[r²SCAN] intermetallic V₇Al₄₅ in C2/m, (100) face, terminated by a half layer of Al, with Al, V₂Al₂, 2 Al, 2 Al, 2 Al, Al, VAl, Al, 2 Al, 2 Al, 2 Al, V₂Al₂, Al, 2 Al and 2 Al beneath: vacuum work function = 4.26 eV
[r²SCAN] strontium calcium zinc fluoride SrCaZn₂F₈ in I-4, (101) face, CaF-terminated, with F beneath and, on the other side, SrF-terminated, with F beneath: average surface energy of the two slab faces = 0.72 J m-2, ESS − EV (filled surface states) = 0.17 eV, mean direction-averaged surface stress (tensile positive) = 0.7 N/m